{"formula": "β-Si3N4(0001) with 6.0 NH2 and 6.0 NH per nm²", "case": "N atom (in C6H23HfN6Ti; bonded to 2 H and Hf; accepting an H bond from N) of the adsorbed product of the step Hf-N-H* + Ti(NMe2)4 → Hf-N-Ti(NMe2)3* + HNMe2 (earlier: HfCl4 binds at N-H and loses Cl as HCl, then NH3 replaces the grafted group's Cl with NH2, releasing HCl (three times)), coverage 0.67 per nm²", "xc": "r²SCAN ΔSCF on r²SCAN+rVV10 geometries", "remark": "its lab check passed, but had no case like this; the product may have lower forms", "E_B(N 1s) (adsorbate-free surface E_vac = 0, calibrated to one experimental line) [eV]": 400.85, "ΔE_B(N 1s) relative to the substrate line [eV]": 0.43, "N 1s CLS in the initial-state approximation, relative to the substrate peak [eV]": -0.20, "final-state contribution to the N 1s core-level shift relative to the substrate peak [eV]": 0.63}